With RPBE ΔSCF on r2SCAN+rVV10 geometries, we obtain for a surface Ti atom (bonded to 3 O, and to N of the adsorbate; 0.6 Å above the adsorbate-free surface's top heavy atom) beside intact adsorbed NH2 on O-terminated TiN(111) (1 ML of O on the sites of the next N layer, with H on one third of the O atoms) (coverage 1.08 per nm²) (remark: its lab check passed, but had no case like this; an idealized termination; its calibration, in a metal, may not carry over; at best metastable, as a reacted form is lower; a bond of the surface opens) a core-level Ti 2p3/2 binding energy (from the Fermi level, calibrated to one measured line) of 455.79 eV. Calculations on a C atom (bonded to H and 2 C, and to Si of the surface) of intact adsorbed Pt(MeCp)Me3 on clean NiSi(010) (Pnma setting, b the shortest axis) (coverage 0.89 per nm²) with PBEsol ΔSCF on r2SCAN+rVV10 geometries (remark: its lab check passed, but had no case like this; the thin slab distorts; the surface is metastable, as it has a lower form; partly dissociated, with a bond stretched by over 18%; at best metastable, as a reacted form is lower) yield a core-level C 1s binding energy (from the Fermi level, calibrated to one measured line) of 284.53 eV. With r2SCAN+rVV10, we obtain for β-Si3N4(0001) with 6.0 F and 6.0 NH per nm², after adsorbing 5.3 HF per nm² (1.50 nm² cell) (remark: a rebuilt layer, which a real surface needn't reach; from a provisional projection) a mean ICOHP of the intact back bonds to N before the modification (surface Si bonded to 1 F of the added atoms) of -8.06 eV and a mean ICOHP of the intact back bonds to N after the modification (surface Si bonded to 1 F of the added atoms) of -8.37 eV. With r2SCAN+rVV10, we obtain for the band of the symmetric N-C stretch of CH3 bonded to N (mixed with the rock of CH3 bonded to N; 3 modes per cell) at the reacting site after the step N-H* + Hf(NMe2)4 → N-Hf(NMe2)3* + HNMe2 on AlN(10-10), with one NH2 on each top Al and one H on each top N (0.9 nm² cell) (remark: noisy force constants; the product may have lower forms) a harmonic wavenumber of the band's lowest mode of 960 cm-1 and a harmonic wavenumber of the band's highest mode of 990 cm-1.